Calculations on orthorhombic GeSiC (space group Imm2, No. 44) (+3% uniaxial strain along [100]) with PET-OMAD-S (machine-learned potential) yield a softest optical mode frequency at q = 0 (negative if unstable) of 122.0 cm⁻¹.
Calculations on hexagonal AcNaSbH (space group P-6m2, No. 187) (+2% uniaxial strain along [0001], other dimensions held) with r²SCAN yield a calculated lowest direct bandgap of 1.296 eV.